Ag1 As1 Cu2 Se4 [P-42m] | r2SCAN (remark: doubtful: it relaxed to a cell whose proportions differ from the given one's by over 8%) | density of states within about 0.2 eV of the Fermi level: 0.583 states/eV per atom
Ba2NbO4 [I4/mmm] | PBEsol | formation energy: -2.91 eV/atom